First-principles data

| Compound | Case | Theory | Remark | Smallest S-Co spacing around the S solute [Å] | Smallest S-Si spacing around the S solute [Å] | Bader charge of the S solute [e] | Atomic volume of the S solute (Voronoi) [Å³] |
|---|---|---|---|---|---|---|---|
| S substituting for Si at the coincidence interface of B20 CoSi(001) with two sheets of graphene | most stable site, one solute atom per 0.77 nm², matched at 4:15 surface cells, rotated by 15°, graphene strained by 0.8% and -3% | r²SCAN+rVV10 | an idealized interface, with no sites tried inside the graphene; may not be fully relaxed; the host has moments that may be an artifact; the interface was relaxed in a higher electronic state | 2.22 | 2.78 | -0.68 | 15.1 |